With r2SCAN, we obtain for D022 TaAl₃ an electronic DOS in a window of about ±0.4 eV centered on the Fermi energy of 0.156 states/eV per atom. With mTASK, we obtain for the neutral Cl self-interstitial in MnNiCl₆ (P3̄1m) (24 atoms/cell) a net μ_spin per cell of 16 μB and a largest local spin magnetic moment μ_spin of 4.022 μB.